Simulation summary

Q: What does r2SCAN give for a Zn atom (bonded to 4 O; 3.28 Å from the defect) at an O vacancy (charge +2; the missing O was bonded to 3 In and 1 Zn; nearest metals In at 2.4 Å, In at 2.6 Å, Zn at 2.8 Å, In at 3.2 Å and Zn at 3.3 Å) in low-density a-InGaZnO4 model with ρ = 5.24 g·cm⁻³ (remark: not checked against measurements; a learned potential made the glass; includes a lasting rearrangement of the glass; without the cell's charged background, about 0.2 eV higher per unit of positive charge; with the core hole its sign may differ)?
A: The initial-state Zn 1s binding-energy shift (relative to its element's mean in the defect-free film) is -0.36 eV and the initial-state Zn 1s binding-energy shift (relative to the same atom without the defect) is -0.29 eV.